Calculated properties

A neutral chlorine vacancy (V_Cl) (site 3 of 3) in CrRbCl3 in C2/c (supercell of 40 atoms) was studied in DFT (PBEsol) (remark: not the ground state), where its net spin magnetisation per cell equals 33 μB and its maximum site-projected spin moment equals 3.735 μB.
Tin-site indium (In_Sn) (site 2 of 2) in Sn3Zr2S10 in P-3m1 (1 of 9 replaced) was studied in DFT-LDA, where its net spin magnetisation per cell equals 0.994 μB and its maximum site-projected spin moment equals 0.150 μB.
Ag substituting for Sr (site 2 of 2) in NaSr2TlCl6 in R3 (1 in 8) was studied in MVS, where its net spin magnetisation per cell equals 0.997 μB and its maximum site-projected spin moment equals 0.269 μB.
Within HSE06 hybrid DFT, titanium-site vanadium in InTiY2N in P4/mmm (doped with 25% vanadium) is found to have a net spin magnetisation per cell of 8.708 μB and a maximum site-projected spin moment of 2.193 μB.
Within DFT (PBEsol), palladium-site aluminum (Al_Pd) in PdFr2F4 in P4/mmm (1 of 4 replaced) is found to have a net spin magnetisation per cell of 1 μB and a maximum site-projected spin moment of 0.267 μB.
Within r2SCAN meta-GGA, ruthenium-site cobalt (Co_Ru) (site 4 of 9) in Ir5Ru9 in P3m1 (doped with 3.7% cobalt) (remark: doubtful) is found to have a net spin magnetisation per cell of 1.475 μB.
Within r2SCAN meta-GGA, cobalt-site iron (Fe_Co) in gamma′-Co3Ti (1 of 24 replaced) (remark: doubtful: the k-mesh, or the interpolation on it, may be too coarse) is found to have a net spin magnetisation per cell of 24.12 μB.
Within TASK, oxygen-site nitrogen (N_O) (site 1 of 3) in Hf2PbBaO6 in Imm2 (1 of 18 replaced) is found to have a net spin magnetisation per cell of 0.998 μB and a maximum site-projected spin moment of 0.552 μB.
Titanium-site iron (Fe_Ti) in 1T-titanium disulphide (1 of 9 replaced) was studied in r2SCAN+rVV10 (remark: doubtful: the moment doesn't fit the electron count, so bands are partly filled on this k-mesh), where its net spin magnetisation per cell equals 4.246 μB and its maximum site-projected spin moment equals 3.457 μB.
Beryllium-site ruthenium (Ru_Be) in bromellite (beryllium monoxide) (doped with 5.56% ruthenium) was studied in DFT (PBEsol), where its net spin magnetisation per cell equals 2.002 μB and its maximum site-projected spin moment equals 1.403 μB.
Within mBJ, a neutral As vacancy in Al2PAs in P-4m2 (32-atom cell) is found to have a net spin magnetisation per cell of 1 μB and a maximum site-projected spin moment of 0.035 μB.
A neutral molybdenum antisite on the tellurium site (Mo_Te) (site 3 of 3) in Mo2STe3 in P-6m2 (supercell of 36 atoms) was studied in r2SCAN+rVV10 (remark: doubtful: the moment doesn't fit the electron count, so bands are partly filled on this k-mesh), where its net spin magnetisation per cell equals 1.375 μB and its maximum site-projected spin moment equals 0.907 μB.
Within r2SCAN meta-GGA, molybdenum-site phosphorus (P_Mo) (4-fold site) in β′-molybdic anhydride in P21/c (1 of 8 replaced) is found to have a net spin magnetisation per cell of 1 μB and a maximum site-projected spin moment of 0.513 μB.
Within r2SCAN meta-GGA, tungsten-site selenium (Se_W) in triclinic cupric tungstate (1 of 4 replaced) (remark: not the ground state; doubtful: two programs disagree under PBEsol) is found to have a net spin magnetisation per cell of 4 μB and a maximum site-projected spin moment of 0.706 μB.
Within PBEsol+SOC, Re substituting for Al in WAlO4 in C2/m (1 in 8) (remark: doubtful: the moment doesn't fit the electron count, so bands are partly filled on this k-mesh) is found to have a net spin magnetisation per cell of 2.245 μB, a maximum site-projected spin moment of 1.766 μB and a maximum absolute site-resolved orbital moment m_orb of 0.008 μB.
Within r2SCAN+rVV10, magnesium-site gallium (Ga_Mg) in MgCa2O3 in P-3m1 (1 of 4 replaced) is found to have a net spin magnetisation per cell of 0.987 μB and a maximum site-projected spin moment of 0.310 μB.